First-principles data

r2SCAN+rVV10 predicts that Cu3Nb4S8 in #10 has a calculated E_gap of 0.0 eV.
DD-r2SCANH with spin-orbit coupling gives Lu2O6Te in #19 a calculated E_gap of 6.4 eV.
DFT-PBEsol predicts that AuH5K3 in #140 has a calculated E_gap of 0.0 eV.
DFT-HSE06 gives CsPSe4 in #12 a calculated E_gap of 2.4 eV.
DFT-HSE06 predicts that AuCuI4 in #84 has a calculated E_gap of 1.2 eV.
DFT-HSE06 gives CaLi3N3V in #12 a calculated E_gap of 1.4 eV.
DFT-r2SCAN predicts that Nb2IrZn2Ga in C2/m has a calculated E_gap of 0.0 eV.
r2SCAN+U gives Cl6CuFe in #10 a calculated E_gap of 0.9 eV.
DFT-HSE06 gives CdTe in #129 a calculated E_gap of 1.2 eV. In experiments on CdTe (phase not stated), the band gap is 1.5 eV (rounded value).
r2SCAN+U gives Sr5Mn2O9 in Cm a calculated E_gap of 2.9 eV.
r2SCAN+rVV10 gives KNbO6PbTc in #99 a calculated E_gap of 0.3 eV.
DFT-HSE06 predicts that KS4SiY in #4 has a calculated E_gap of 3.9 eV.
DFT-r2SCAN predicts that BaCaO6Ti2 in #146 has a calculated E_gap of 3.1 eV.
DFT-HSE06 predicts that Cd3I5NaSe in #8 has a calculated E_gap of 2.9 eV.
DFT-HSE06 gives KC4N3 in R3m a calculated E_gap of 3.0 eV.
HSE06+D3 predicts that I2O6Sr in #148 has a calculated E_gap of 5.4 eV.